Simulation summary

trigonal Rb2Y2Te3S in P3m1, No. 156 by DFT-HSE06 → theoretical band-gap energy 1.83 eV
tetragonal Zr3Co2Al5 in P4/mbm, No. 127 by DFT-r2SCAN → ρλ figure of merit along the worst transport axis 36.9 ×10⁻¹⁶ Ω m²
tetragonal La2FeZnC in P4/mmm, No. 123 by DFT-r2SCAN → shear modulus 38.7 GPa, Young's modulus (Y) 99.3 GPa, transverse contraction ratio 0.28, D_calc 6.32 g/cm3, bulk modulus (K) 75.8 GPa, universal anisotropy index (5G_V/G_R + K_V/K_R − 6) 1.6
orthorhombic TiPtZn in Cmcm, No. 63 by DFT-r2SCAN → bulk modulus B 173 GPa
triclinic Li4Mn3O7 in P-1, No. 2 by r2SCAN+U → net magnetization 0.21 μ_B/atom
tetragonal BaW2P2 in I4/mmm, No. 139 by DFT-r2SCAN → minimum tungsten–phosphorus bond distance d_min 2.50 Å, minimum barium–phosphorus bond distance d_min 3.34 Å
monoclinic TaVS in P21/c, No. 14 by DFT-r2SCAN → average interband ε₂ between 800 and 2500 nm 40
triclinic SbCNS3F6 in P-1, No. 2 by r2SCAN+rVV10 → net magnetization 0.00 μ_B/atom
Sc2Te2S2O13 in P-1 by DFT-r2SCAN → electron effective mass m_e* at 3° from c 0.61 m_e, m_e* (9° from a*) 2.4 m_e, effective electron mass along a direction 9° from [010] 12 m_e
Nb2CoIr5 in Amm2 by DFT-r2SCAN → shortest Ir–Ir distance 2.67 Å, minimum cobalt–iridium bond distance d_min 2.69 Å, minimum niobium–iridium bond distance d_min 2.70 Å
monoclinic ordered Sr3In1.5Al0.5 in P21/m, No. 11 by DFT-r2SCAN → cell volume per atom 35.7 Å³ per atom
monoclinic Pb3Zr2TiO9 in Cm, No. 8 by DFT-r2SCAN → bulk modulus B 121 GPa
BaCa2(AsO4)2 in R-3 by r2SCAN with spin–orbit coupling → valence-band spin splitting 0.00 meV, linear-in-k valence-band spin-splitting parameter 0.00 eV Å, spin splitting of the conduction band 0.00 meV, k-linear conduction-band spin-splitting coefficient 0.00 eV Å
monoclinic Y2RuO6 in P21/c, No. 14 by DFT-r2SCAN → average Bader volume of Y 12.3 Å3, average Bader volume of Ru 9.0 Å3, average Bader volume of O 13.6 Å3
rhombohedral Ti3Sn2V(PO4)6 in R3, No. 146 by r2SCAN+U → cell volume per atom 13.3 Å³ per atom
cubic Cs2LiMn(CN)6 in Fm-3m, No. 225 by r2SCAN shifted to the HSE06 gap → direct optical absorption coefficient α at λ = 589 nm 0.00 per μm, η_max of an ideal 0.5 μm thick solar cell (direct transitions only) 0.0 %
tetragonal Mg2ZrAg3 in P4/mmm, No. 123 by DFT-r2SCAN → volume scaling exponent of the magnetic moment 0.26, bulk modulus (K) 81.1 GPa
monoclinic Mg17Al11Sn in Cm, No. 8 by DFT-r2SCAN → Fermi-level density of states 0.31 per eV per atom
MnInTiS3 in Cmcm by DFT-r2SCAN → ω_p 1.94 eV, Fermi velocity v_F (rms) 2.83 ×10⁵ m/s, product of resistivity and mean free path 40.3 ×10⁻¹⁶ Ω m², plasma frequency along the direction where it is lowest 0.87 eV, largest intraband plasma frequency 2.35 eV, resistivity–mean free path product along the best axis 28.5 ×10⁻¹⁶ Ω m²
orthorhombic SrCuPuSe3 in Cmcm, No. 63 by r2SCAN+rVV10 shifted to the HSE06 gap → theoretical blueshift of the absorption onset from the bandgap 0.33 eV, direct absorption edge (α = 10 μm⁻¹) 1.86 eV, direct optical absorption coefficient α at λ = 589 nm 4.5 per μm, η_max of an ideal 0.5 μm thick solar cell (direct transitions only) 23.4 %
orthorhombic BaPtSi2 in Cmcm, No. 63 by DFT-r2SCAN → cell volume per atom 21.8 Å³ per atom
tetragonal RuCu2Zn5 in I4/mmm, No. 139 by DFT-r2SCAN → magnitude of the Cu quadrupole coupling constant 7.12 MHz, highest nuclear quadrupole resonance frequency of copper 3.56 MHz
Na2Ag3Zn in R-3m by DFT-r2SCAN → average Bader volume of Na 9.8 Å3, average Bader volume of Ag 26.4 Å3, average Bader volume of Zn 20.4 Å3
orthorhombic Sc3RhIn2GaGe2 in Amm2, No. 38 by DFT-r2SCAN → Fermi-level density of states 0.31 per eV per atom